Simulation summary

- SiCN2H5BrCl2 (space group Pmm2), at a pressure of 1.5 GPa: LDA hole conductivity effective mass (directional harmonic mean) 0.171 m_0